DFT results

[HSEsol] Ta8Ni (I4/mmm), (110) surface, 13.5 Å film: calculated E_g = 0.0 eV